Q: What does LDA give for AlGaTe5 in Cmc21 (remark: doubtful: it includes the strain energy of another functional's geometry)?
A: The mixing energy relative to Ga2Te5 and Al2Te5 in the Cmc21 structure is -1.053 meV atom⁻¹.